{"formula": "Sn3SSeTe", "sg": "I4mm", "xc": "PET-OMat-S (machine-learned potential)", "formation energy from the elements [eV atom⁻¹]": -0.35}